Computed values

When Pb substituting for In (next to 1 As and 3 P) in In6SbAs2P3 (P31m) (5.56% Pb) is calculated with DFT-r2SCAN, the lattice constant a is 7.468 Å, the unit cell dimension c is 7.077 Å, the mean dopant-site bond length (CN = 4) is 2.769 Å and the per-atom volume change ΔV/V0 is 1.390 %.
When C3Nb4Ta2(110) surface (C2/m, #12) (8.9 Å thick film) is calculated with DFT (LDA), the electronic density of states near the Fermi level (within about 0.2 eV) is 0.617 states/eV per atom.
We ran DFT-PBEsol on the neutral arsenic vacancy in ordered InP0.25As0.25Sb0.5 (R3m, #160) (supercell size: 32 atoms) (remark: doubtful) and found that its electronic density of states near the Fermi level (within about 0.4 eV) is 0.179 states/eV per atom.
We ran DFT-PBE on ordered InP0.5Sb0.5 (P3m1, #156) (remark: doubtful) and found that its GH is 21.84 GPa, its Hill-averaged Young's modulus is 56.34 GPa, its C11 is 74.55 GPa, its C12 is 33.04 GPa, its C13 is 23.44 GPa and its C33 is 92.94 GPa.
We ran DFT-PBE on Al3InN6Sc2 (Cm, #8) and found that its average volume per atom is 10.4 Å^3/atom.
We ran r2SCAN+D3(BJ)-ATM on Cd4CsP3(11-20) surface (R-3m, #166) (10.9 Å thick film) and found that its E_surf is 0.56 J m-2.
When tetragonal S2Si(110) surface (9.5 Å thick film) is calculated with DFT (LDA), the EA is 4.55 eV.
We ran DFT-PBEsol on an antimony-for-tellurium substitution in a sheet of MoTe2 (Sb doping level: 12.5%) and found that its thickness between the outermost atoms is 3.827 Å, its mean dopant-site bond length (CN = 3) is 2.766 Å and its change in the in-plane area per atom is -1.765 %.
We ran DFT-PBE on Au5Sn (R32, #155) and found that its electronic density of states near the Fermi level (within about 0.4 eV) is 0.297 states/eV per atom.
We ran DFT-PBE on ordered Hf0.75Zr0.25O2 (I-42m, #121) and found that its calculated bandgap energy is 4.45 eV.
We ran r2SCAN+D3(BJ) on a free-standing 2D crystal of 2H-GaS (2-layer slab) and found that its energy of cleavage is 0.27 J m-2.
When neutral magnesium on the gallium site in GaMgO4Sc (R3m, #160) (supercell size: 28 atoms) is calculated with DFT-PBE, the M_tot per cell is 1 μB and the maximum atom-resolved spin moment is 0.225 μB.